Computed values

hexagonal ScSe (P6_3/mmc, #194) | LDA (VWN) | density of states within about 0.2 eV of the Fermi energy 0.486 states/eV per atom